Calculated properties

When Ta2VC3 (P-3m1) (-1.6% uniaxial strain along [0001]) is calculated with optB88-vdW, the density of states within about 0.2 eV of the Fermi energy is 0.416 states/eV per atom.

When HgBr (Fm-3m) is calculated with rSCAN, the density of states within about 0.2 eV of the Fermi energy is 0.555 states/eV per atom and the ⟨v_F⟩ is 6.545 10⁵ m/s.

When a sheet of indium(III) sulfide (In2S3) is calculated with HSEsol, the theoretical energy band gap is 2.65 eV.

We ran rev-vdW-DF2 on ordered Si1.5Ge0.5C (P3m1, #156) (at 3 GPa) and found that its volume change is -3.284 %.